With r2SCAN+U, we obtain for orthorhombic Ba₂YCr₃O₇ (barium yttrium chromium oxide) (Pmmm) a bulk elastic modulus of 142 GPa.
With r²SCAN, we obtain for hexagonal ordered MnAs₀.₅P₀.₅ (P6̄m2) a bulk elastic modulus of 74 GPa.
Calculations on Ba4CaTe5 (R-3m) with r2SCAN+rVV10 yield a bulk elastic modulus of 34 GPa.
With r²SCAN, we obtain for Sr2Pd6AlP (R-3m) a bulk elastic modulus of 94 GPa.
With r²SCAN, we obtain for tetragonal Ti-Mn-Fe compound Ti₅Mn₄Fe (P4/mmm) a bulk elastic modulus of 67 GPa.
With r²SCAN, we obtain for Sc2MnGa8 (P4/mmm) a bulk elastic modulus of 82 GPa.
With r²SCAN, we obtain for V5RhGe2 (P-4m2) a bulk elastic modulus of 210 GPa.
With r²SCAN, we obtain for TiTaW4 (Cmmm) a bulk elastic modulus of 253 GPa.
With r2SCAN+rVV10, we obtain for triclinic CsPO₂S (P1̄) a bulk elastic modulus of 19 GPa.
With r²SCAN, we obtain for hexagonal Sc₂O₂Se (P6₃/mmc) a bulk elastic modulus of 138 GPa.
Calculations on triclinic C₉H₁₂OS₅ (P1̄) with r2SCAN+rVV10 yield a bulk elastic modulus of 12 GPa.
With r²SCAN, we obtain for tetragonal Ca-Mg-In compound Ca₅Mg₄In₄ (I4/m) a bulk elastic modulus of 36 GPa.